Calculated properties

When AgScTiSe4 (space group #74) is calculated with r²SCAN+rVV10, the density is 5.22 g cm⁻³, the E_hull (compound itself excluded from the hull) is 33 meV per atom, the cohesive energy per atom is 4.56 eV/atom and the DOS at EF is 0.02 per eV per atom.
When Cs2RbIrO6 (space group #225) is calculated with GGA-PBEsol, the density is 5.64 g cm⁻³.
When EuWO4Cl (space group #2) is calculated with r²SCAN, the cell volume per atom is 18 Å^3/atom.
When La2MgO4 (space group #87) is calculated with r²SCAN+U, the magnetization M is 0.0 μB/atom.
We ran r²SCAN on LiSb(BO3)2 (space group #148) and found that its enthalpy of formation is -2.2 eV/atom.
When LiAg2VO4 (space group Pc) is calculated with HSE, the theoretical smallest direct gap is 3.24 eV.
When KBeSb (space group #194) is calculated with r²SCAN+rVV10, the magnetization M is 0.0 μB/atom.
When LiVCl3 (space group #161) is calculated with r²SCAN, the cell volume per atom is 19 Å^3/atom.
When Fe2OCl4 (space group #59) is calculated with r²SCAN, the cell volume per atom is 25 Å^3/atom.
When VMn2Sb3 (space group #194) is calculated with r²SCAN, the G-modulus is 37 GPa and the Young's modulus (Y) is 95 GPa.
When BiCrO3 (space group #5) is calculated with PBE+U, the density is 6.58 g cm⁻³. Experimentally, BiCrO3 (perovskite, C2/c) has a density of 8.715 g/cm³ (from unit-cell volume).
When Cs2PbCuCl6 (space group #225) is calculated with r²SCAN+rVV10, the density is 4.41 g cm⁻³, the E_hull (compound itself excluded from the hull) is 14 meV per atom, the cohesive energy per atom is 3.31 eV/atom and the DOS at EF is 0.17 per eV per atom.